rev-vdW-DF2 gives the reaction Ni(CH2CHCH2)(Cp)* → Ni(CH2CHCH)(Cp)* + H* on Ni-terminated δ-Ni2Si(100) (axes b < a < c) precovered with 1.9 CH2CHCH2 per nm² (surface cell area 1.05 nm²) (remark: the layer rearranges into a higher form than its reference, and a lower one may exist) a C–H distance in the transition state, breaking bond of 1.98 Å, an imaginary frequency of the transition state (magnitude, rigid slab) of 185 1/cm, a q_Bader(ads) at the TS of -0.73 e and a ZPE difference between transition state and initial state of -0.15 eV.

rev-vdW-DF2 predicts that the reaction CH3CHCCHCCHCH* → CH3CCCHCCHCH* + H* on Co/Si-terminated CoSi2(110) has a C–H distance in the transition state, breaking bond of 1.66 Å, an imaginary frequency of the transition state (magnitude, rigid slab) of 741 1/cm, a q_Bader(ads) at the TS of -2.79 e and a ZPE difference between transition state and initial state of -0.12 eV.

rev-vdW-DF2 predicts that the reaction Ni(dmap)2* → Ni(CH3N(CH3)CH2C(CH3)O)(dmap)* + H* on Ni/Si-terminated NiSi(111) precovered with 3.9 I per nm² (1.54 nm² cell, dmap: 1-dimethylamino-2-propoxide) (remark: the saddle has no imaginary mode on a rigid slab) has a C–H distance in the transition state, breaking bond of 2.59 Å, a q_Bader(ads) at the TS of -1.71 e and a ZPE difference between transition state and initial state of -0.24 eV.

rev-vdW-DF2 gives HCHO* → HCO* + H* on acac-precovered Ru(0001) (2.5 acac/nm²) (1.59 nm² cell, acac: acetylacetonate) a C–H distance in the transition state, breaking bond of 1.62 Å, an imaginary frequency of the transition state (magnitude, rigid slab) of 609 1/cm, a q_Bader(ads) at the TS of -0.67 e and a ZPE difference between transition state and initial state of -0.15 eV.

rev-vdW-DF2 predicts that the surface reaction (CH3)2NNH2_ads → CH3N(CH2)NH2_ads + H_ads on Mo(110) with 2.7 × 10¹⁴ cm⁻² of preadsorbed CH2CHCH2 (surface cell area 1.12 nm²) has a C–H distance in the transition state, breaking bond of 1.40 Å, an imaginary frequency of the transition state (magnitude, rigid slab) of 1034 1/cm, a q_Bader(ads) at the TS of -0.33 e and a ZPE difference between transition state and initial state of -0.15 eV.

rev-vdW-DF2 gives the Ti(CH2)Cl3–H bond-breaking step Ti(CH3)Cl3* → Ti(CH2)Cl3* + H* on Si-terminated C54-TiSi2(111) with 17.6 H nm⁻² preadsorbed (surface cell area 1.36 nm²) (remark: the layer has a lower arrangement that the search missed; the surface itself rearranges; the layer rearranges into a higher form than its reference, and a lower one may exist; the search may have missed a lower arrangement of the layer; may include a further rebuilding of the surface) a C–H distance in the transition state, breaking bond of 1.66 Å, an imaginary frequency of the transition state (magnitude, rigid slab) of 1148 1/cm, a q_Bader(ads) at the TS of -1.27 e and a ZPE difference between transition state and initial state of -0.16 eV.

rev-vdW-DF2 predicts that the reaction Ru(Cp)* → Ru(cyclo[CCHCHCHCH])* + H* on Al/Ru-terminated RuAl(110) has a C–H distance in the transition state, breaking bond of 1.63 Å, an imaginary frequency of the transition state (magnitude, rigid slab) of 786 1/cm, a q_Bader(ads) at the TS of -0.73 e and a ZPE difference between transition state and initial state of -0.18 eV.

rev-vdW-DF2 predicts that the reaction Hf(CH3)2Cp2* → Hf(cyclo[CCHCHCHCH])(CH3)2(Cp)* + H* on Hf/N-terminated HfN(100) (remark: the saddle has no imaginary mode on a rigid slab) has a C–H distance in the transition state, breaking bond of 1.32 Å, a q_Bader(ads) at the TS of -0.99 e and a ZPE difference between transition state and initial state of -0.17 eV.